According to r²SCAN, Sc₂MgHf₂ in R3̄m has a free-carrier plasma frequency of 2.48 eV, a r.m.s. Fermi speed of 2.54 ×10⁵ m/s, an electrical resistivity times electron MFP of 21.6 ×10⁻¹⁶ Ω m², a ħω_p,min of 0.73 eV, a maximum plasma energy ħω_p of 3.00 eV and a resistivity × MFP along the best axis of 15.0 ×10⁻¹⁶ Ω m². According to r²SCAN, CaB2C in P42/mbc has a free-carrier plasma frequency of 2.15 eV, a r.m.s. Fermi speed of 2.79 ×10⁵ m/s, an electrical resistivity times electron MFP of 34.4 ×10⁻¹⁶ Ω m², a ħω_p,min of 1.43 eV, a maximum plasma energy ħω_p of 2.42 eV and a resistivity × MFP along the best axis of 26.9 ×10⁻¹⁶ Ω m². According to r²SCAN, CeNiB₄ in I4/mmm has a free-carrier plasma frequency of 2.04 eV, a r.m.s. Fermi speed of 1.50 ×10⁵ m/s, an electrical resistivity times electron MFP of 19.2 ×10⁻¹⁶ Ω m², a ħω_p,min of 1.98 eV, a maximum plasma energy ħω_p of 2.17 eV and a resistivity × MFP along the best axis of 17.6 ×10⁻¹⁶ Ω m². At the r²SCAN level, ordered Zr₂Sn₀.₅Si₀.₅ in P4/mcc shows a free-carrier plasma frequency of 2.93 eV, a r.m.s. Fermi speed of 3.88 ×10⁵ m/s, an electrical resistivity times electron MFP of 24.3 ×10⁻¹⁶ Ω m², a ħω_p,min of 2.40 eV, a maximum plasma energy ħω_p of 3.77 eV and a resistivity × MFP along the best axis of 15.9 ×10⁻¹⁶ Ω m². According to r²SCAN, YIrCuSi2 in I-4m2 has a free-carrier plasma frequency of 4.59 eV, a r.m.s. Fermi speed of 4.86 ×10⁵ m/s, an electrical resistivity times electron MFP of 13.3 ×10⁻¹⁶ Ω m², a ħω_p,min of 4.05 eV, a maximum plasma energy ħω_p of 5.52 eV and a resistivity × MFP along the best axis of 9.58 ×10⁻¹⁶ Ω m². According to r²SCAN, LaRh₂Al₃ in Cmcm has a free-carrier plasma frequency of 3.74 eV, a r.m.s. Fermi speed of 4.69 ×10⁵ m/s, an electrical resistivity times electron MFP of 17.3 ×10⁻¹⁶ Ω m², a ħω_p,min of 3.59 eV, a maximum plasma energy ħω_p of 3.99 eV and a resistivity × MFP along the best axis of 15.6 ×10⁻¹⁶ Ω m². According to r²SCAN, ordered Y₃CSe₀.₅S₁.₅ in C2/m has a free-carrier plasma frequency of 3.37 eV, a r.m.s. Fermi speed of 5.74 ×10⁵ m/s, an electrical resistivity times electron MFP of 25.9 ×10⁻¹⁶ Ω m², a ħω_p,min of 2.89 eV, a maximum plasma energy ħω_p of 3.74 eV and a resistivity × MFP along the best axis of 21.1 ×10⁻¹⁶ Ω m². According to r²SCAN, HfMoMn₄ in F4̄3m has a free-carrier plasma frequency of 1.69 eV, a r.m.s. Fermi speed of 1.63 ×10⁵ m/s and an electrical resistivity times electron MFP of 30.9 ×10⁻¹⁶ Ω m².